Fr4OCl2 (space group I4/mmm) | HISS | calculated smallest direct gap: 1.726 eV
Ag3CuCo2Sn2 (space group R-3m), Zn substituting for Cu, 1 in 4 | DFT-PBEsol | density of states within about 0.4 eV of the Fermi level: 0.641 states/eV per atom
FeSb2O6 (space group P4_2/mnm), (100) face, 4.7 Å film | DFT-HSE06 | magnetic moment: 0.45 μB per atom
In3Se2 (space group R-3m) | DFT-r2SCAN | calculated band gap: 0.00 eV
HgO (space group P3_221), Co substituting for Hg, 8.33% Co | r²SCAN+rVV10 | net spin moment of the cell: 3.001 μB | largest spin moment on one atom: 2.494 μB
MgCd2STe2 (space group P3m1), (11-20) face, 8.8 Å film | DFT (LDA) | calculated band gap: 1.72 eV
Ag3SiTe4 (space group I-42m), Ga substituting for Si, 1 in 5 | DFT-r2SCAN | lattice constant a: 6.241 Å | lattice constant c: 12.56 Å | mean distance from the doped site to its 4 nearest neighbours: 2.631 Å | change in volume per atom: 0.173 %
MgSnZn2O4 (space group Cm) | DFT-HSE06 | calculated band gap: 2.33 eV
Cd4SSe3 (space group P3m1), neutral S vacancy (site 2 of 2), 48-atom cell | DFT-HSE06 | calculated widest gap near the Fermi level: 1.559 eV | calculated gap between filled and empty levels: 1.559 eV
Mg3Pt7 (space group C2/m) | DFT-r2SCAN | formation energy: -0.66 eV per atom
BaRh2Sb (space group R-3m), (11-20) face, 6.7 Å film | r²SCAN+rVV10+SOC | calculated band gap: 0.00 eV
K2Li2PbO4 (space group C2/m), neutral Li vacancy, 27-atom cell | DFT (LDA) | net spin moment of the cell: 1 μB | largest spin moment on one atom: 0.418 μB